First-principles data

TaTe<sub>2</sub> in R3m, 2D sheet, 1 layer by r2SCAN+D3(BJ) → mean distance to the nearest neighbour 2.797 Å, height between the outermost atoms 3.622 Å, lattice constant a 3.692 Å
CoCu in P4/nmm, (100) facet, 5.4 Å film by DFT-PBEsol → mean distance to the nearest neighbour 2.389 Å, distance between the film's outermost nuclei 3.567 Å, shortest distance between two atoms 2.323 Å
Nb<sub>2</sub>WTiO<sub>8</sub> in Cmmm, (100) facet, 6.8 Å film by DFT (r2SCAN) → mean distance to the nearest neighbour 1.919 Å, distance between the film's outermost nuclei 6.307 Å, shortest distance between two atoms 1.826 Å
TiAu<sub>4</sub> in I4/m, (100) facet, 12.9 Å film by DFT (r2SCAN) → mean distance to the nearest neighbour 2.771 Å, distance between the film's outermost nuclei 12.11 Å, shortest distance between two atoms 2.724 Å
CaRh<sub>2</sub>Ge<sub>2</sub> in I4/mmm, (100) facet, 4.1 Å film by DFT (r2SCAN) → mean distance to the nearest neighbour 2.496 Å, distance between the film's outermost nuclei 2.446 Å, shortest distance between two atoms 2.378 Å
Sc<sub>3</sub>Ru<sub>2</sub>Pt in P4/mmm, (110) facet, 9.1 Å film by DFT (r2SCAN) → mean distance to the nearest neighbour 2.706 Å, distance between the film's outermost nuclei 6.881 Å, shortest distance between two atoms 2.657 Å
RuRh2Pt in I4/mmm, (100) surface, 7.6 Å film by DFT (r2SCAN) → mean distance to the nearest neighbour 2.617 Å, distance between the film's outermost nuclei 5.753 Å, shortest distance between two atoms 2.584 Å
FeCo<sub>2</sub>Pt<sub>5</sub>Ni<sub>2</sub> in P2/m, (110) facet, 6.9 Å film by DFT-PBEsol → mean distance to the nearest neighbour 2.496 Å, distance between the film's outermost nuclei 6.028 Å, shortest distance between two atoms 2.370 Å
CaNiIn<sub>2</sub> in Cmcm, (001) facet, 7.5 Å film by DFT (r2SCAN) → mean distance to the nearest neighbour 2.672 Å, distance between the film's outermost nuclei 6.545 Å, shortest distance between two atoms 2.610 Å
ScZrCu<sub>4</sub>Ga<sub>2</sub> in P-6m2, (11-20) facet, 4.2 Å film by DFT (r2SCAN) → mean distance to the nearest neighbour 2.597 Å, distance between the film's outermost nuclei 2.689 Å, shortest distance between two atoms 2.580 Å
La<sub>8</sub>Zn, thin film exposing the (110) face, about 8 Å thick ({100} on the underlying cubic axes), with Sm for the outermost La by DFT-PBEsol → mean distance to the nearest neighbour 3.283 Å, height between the outermost atoms 4.806 Å, distance from a replaced site to the nearest atom of the rest of the film 3.204 Å
NbMnIrAl in F-43m, (110) facet, 6.4 Å film by DFT-PBEsol → mean distance to the nearest neighbour 2.569 Å, distance between the film's outermost nuclei 4.557 Å, shortest distance between two atoms 2.525 Å
MgYPt<sub>2</sub>, thin film exposing the (110) face, about 7 Å thick, with Al for the outermost Mg by DFT-PBEsol → mean distance to the nearest neighbour 2.706 Å, height between the outermost atoms 5.248 Å, distance from a replaced site to the nearest atom of the rest of the film 2.582 Å
Zr<sub>3</sub>C, thin film exposing the (11-20) face, about 8 Å thick, with Ti for the outermost Zr by DFT-PBEsol → mean distance to the nearest neighbour 2.322 Å, height between the outermost atoms 6.241 Å, distance from a replaced site to the nearest atom of the rest of the film 2.035 Å
VMo<sub>2</sub> in C2/m, (001) facet, 17.4 Å film by DFT (r2SCAN) → mean distance to the nearest neighbour 2.618 Å, distance between the film's outermost nuclei 15.24 Å, shortest distance between two atoms 2.555 Å
CaBi<sub>2</sub>O<sub>6</sub> in P-31m, (11-20) facet, 8.3 Å film by hybrid DFT (HSE06) → mean distance to the nearest neighbour 2.071 Å, distance between the film's outermost nuclei 7.405 Å, shortest distance between two atoms 1.947 Å
SrAu<sub>2</sub>ZnSn in I-4m2, (100) facet, 8.8 Å film by DFT (r2SCAN) → mean distance to the nearest neighbour 2.774 Å, distance between the film's outermost nuclei 7.230 Å, shortest distance between two atoms 2.574 Å
Fe<sub>2</sub>Co<sub>2</sub>PtNi in P-3m1, (11-20) facet, 8.1 Å film by DFT (r2SCAN) → mean distance to the nearest neighbour 2.424 Å, distance between the film's outermost nuclei 6.204 Å, shortest distance between two atoms 2.381 Å
HfTiCu<sub>3</sub> in P4/nmm, (100) facet, 6.3 Å film by DFT (r2SCAN) → mean distance to the nearest neighbour 2.552 Å, distance between the film's outermost nuclei 4.855 Å, shortest distance between two atoms 2.502 Å
Cr8Ru5 in R-3m, (10-11) surface, 7.9 Å film by DFT (r2SCAN) → mean distance to the nearest neighbour 2.314 Å, distance between the film's outermost nuclei 6.966 Å, shortest distance between two atoms 2.111 Å
LaNiCu<sub>2</sub> in P-1, (001) facet, 18.0 Å film by DFT (r2SCAN) → mean distance to the nearest neighbour 2.546 Å, distance between the film's outermost nuclei 16.00 Å, shortest distance between two atoms 2.391 Å
HfSTe in P2/m, 2D sheet, 4 layers by r2SCAN+D3(BJ) → mean distance to the nearest neighbour 2.652 Å, height between the outermost atoms 23.27 Å, mean spacing of the layers 6.505 Å
Hf<sub>3</sub>P in I-4, (110) facet, 15.0 Å film by DFT (r2SCAN) → mean distance to the nearest neighbour 2.677 Å, distance between the film's outermost nuclei 13.31 Å, shortest distance between two atoms 2.622 Å
MoReSe4 in Cm, sheet, 2 layers by r2SCAN+D3(BJ) → mean distance to the nearest neighbour 2.504 Å, height between the outermost atoms 10.03 Å, mean spacing of the layers 6.529 Å